Calculated properties

the (11-20) CoCu3In6 surface (P3m1) (film 8.9 angstroms in thickness) was studied in DFT-r2SCAN (remark: doubtful), where its mean density of states in a window of roughly ±0.2 eV centred on E_F equals 0.365 states/eV per atom.

Within DFT-PBEsol, the (10-11) V3Mn2Al2 surface (R-3m) (film 7.0 angstroms in thickness) is found to have a magnetization M of 0.3 Bohr magnetons per atom.

Within DFT-PBEsol, Cd substituting for Zn in Hf4ZnN3 (P63/mmc) (1 in 6) is found to have a substitution energy E_sub of 0.2 eV.

Ir3Sn (P4/mmm) was studied in PET-OMat-S (machine-learned potential), where its cell volume per atom equals 16 Å3/atom.